First-principles data

W2Mo(001) (space group Fmmm), 20.0 Å film / GGA-PBEsol / surface energy: 3.49 J/m2
Ga2AlAs3 (space group Imm2) / GGA-PBE (remark: doubtful: it includes the strain energy of another functional's geometry) / formation energy: -0.38 eV/atom
L12 Au3Ni / PET-OMAD-S (machine-learned potential) / volume: 15.3 Å³/atom
TiO2(10-11) (space group P6_222), 7.8 Å film / r²SCAN / mean distance to the nearest neighbour: 1.812 Å / distance between the film's outermost nuclei: 5.220 Å / shortest distance between two atoms: 1.799 Å